formula & space group & case & functional & result \\
\hline
MoPt$_{2}$Ag & P4/mmm, no. 123 & (110) surface, film thickness 7.9 Å & DFT (r2SCAN) & density of states N(E) averaged over approximately E$_{F}$ ± 0.2 eV 0.674 states/eV per atom \\
Be5Zn5S8Te2 & Cm & - & RS-DDH & theoretical width of the largest electronic gap close to E$_{F}$ 2.125 eV; theoretical energy of the lowest unoccupied state relative to the highest occupied state 2.125 eV \\